First-principles data

Q: What does r2SCAN+rVV10 give for RbAlMoI7 [P21]?
A: The net moment is 0.0 μB/atom.

Task: estimate the DFT-r2SCAN result for BaBe2P2 [P-3m1, #164].
Answer: computed band gap 0.3 eV

Task: estimate the DFT-HSE06 result for Rb2ThUO6 [P4/mmm, #123].
Answer: computed band gap 2.2 eV

Task: estimate the r2SCAN+U result for Li3Co5O8 [R-3m].
Answer: lead of parallel spins over the best other order -108.1 meV per magnetic atom